Computed values

Cu2RhSc (space group P4/mmm, #123), neutral missing Rh atom (VRh), 32-atom simulation cell, with respect to the elemental phases by r²SCAN → formation energy 2.5 eV
Br4HgNa2 (space group Cmmm, #65), neutral interstitial Hg (Hg_i), 28-atom simulation cell, with respect to the elemental phases by r²SCAN+D3(BJ)-ATM → formation energy 0.7 eV